Calculated properties

When the Ga_Si defect (site 3 of 3) in tetragonal Si5CGe4 (space group #119) (10% Ga-doped) is calculated with GFN1-xTB (tight binding), the D(E) averaged from about 0.4 eV below to about 0.4 eV above EF is 0.194 states/eV per atom.
We ran r2SCAN on the v_Sn⁰ defect in A15 Nb3Sn (space group #223) (periodic cell with 32 atoms) and found that its D(E) averaged from about 0.4 eV below to about 0.4 eV above EF is 1.103 states/eV per atom.
We ran PBEsol on SrCu2Sb2 (space group Cmme) and found that its D(E) averaged from about 0.4 eV below to about 0.4 eV above EF is 0.281 states/eV per atom.
We ran PBE on MgAg3 (space group Imm2) and found that its D(E) averaged from about 0.4 eV below to about 0.4 eV above EF is 0.299 states/eV per atom, its direction-averaged ωp is 7.646 eV, its ρ × λ (directional average) is 10.13 10⁻¹⁶ Ω m² and its mixing energy relative to Mg and Ag in the P63/mmc structure is -129.0 meV/atom.
We ran PBEsol on orthorhombic ordered LiInTa0.5Nb1.5N4 (space group #21) (remark: doubtful: the average over energy may be far from the value at the Fermi level itself, and can even change the other way) and found that its D(E) averaged from about 0.4 eV below to about 0.4 eV above EF is 0.271 states/eV per atom.
We ran PW91 on tetragonal ZrNi4As2 (space group #136) and found that its D(E) averaged from about 0.4 eV below to about 0.4 eV above EF is 0.721 states/eV per atom.
We ran PBE on A15 Nb3Ge (remark: doubtful) and found that its D(E) averaged from about 0.4 eV below to about 0.4 eV above EF is 1.056 states/eV per atom.
We ran r2SCAN on the Bi_Si defect (site 4 of 4) in monoclinic Ti3IrSi4 (space group #6) (25% Bi-doped) and found that its D(E) averaged from about 0.4 eV below to about 0.4 eV above EF is 0.571 states/eV per atom.
We ran LAK on tetragonal IrPdGe (space group #129) and found that its D(E) averaged from about 0.4 eV below to about 0.4 eV above EF is 0.601 states/eV per atom.
When Mo substituting for W in tetragonal WSi2 (space group I4/mmm) (under -3.6% of biaxial strain in the (001) plane, 1 in 9) is calculated with PBEsol, the D(E) averaged from about 0.4 eV below to about 0.4 eV above EF is 0.156 states/eV per atom.
When the v_Cu⁰ defect in tetragonal TiNbCuAl5 (space group #123) (periodic cell with 32 atoms) is calculated with optB88-vdW, the D(E) averaged from about 0.4 eV below to about 0.4 eV above EF is 0.693 states/eV per atom.
When hexagonal InVP2Br2 (space group #187) is calculated with LDA, the D(E) averaged from about 0.4 eV below to about 0.4 eV above EF is 0.565 states/eV per atom.
When hexagonal K2CuTiS4 (space group #187) is calculated with PW91 (remark: doubtful: the run may have ended in a false, metastable or unconverged electronic or spin state), the D(E) averaged from about 0.4 eV below to about 0.4 eV above EF is 0.538 states/eV per atom and the maximum site-projected spin moment is 0.000 μ_B.
When the Nb_W defect (next to 8 Al and 4 Cu) in tetragonal W2NiCuAl4 (space group #123) (25% Nb-doped) is calculated with LDA, the D(E) averaged from about 0.4 eV below to about 0.4 eV above EF is 0.727 states/eV per atom.
We ran WC on the N_i⁰ defect in orthorhombic TaW (space group #65) (periodic cell with 32 atoms) and found that its D(E) averaged from about 0.4 eV below to about 0.4 eV above EF is 0.614 states/eV per atom.
We ran LDA on trigonal Al2Ni (space group #164) and found that its D(E) averaged from about 0.4 eV below to about 0.4 eV above EF is 0.437 states/eV per atom.